crystal  space group  case  theory  remark  relaxed ΔW_sep per Rh atom (bulk-to-surface E_seg, negative if embrittling) [eV]  change in relaxed work of separation ΔW_sep/W_sep,0 relative to the pure crystal [%]
cubic copper  Fm3̄m  cleavage along a (100) plane doped with Rh at Cu sites, rhodium sheet concentration 3.92/nm², equivalent to 1 in every 4 primitive planar cells, neutral supercell, split at an interlayer distance of 1.79 Å  PBEsol on rescaled r2SCAN geometries  the same calculation in r2SCAN missed its lab check  0.42  7.3